1. CrAl7 in Fm-3m: r2SCAN, with a core hole mean E_B(Al 2p3/2) with the core hole included 72.48 eV, span of 2p3/2 XPS binding energies over all aluminum sites 0.08 eV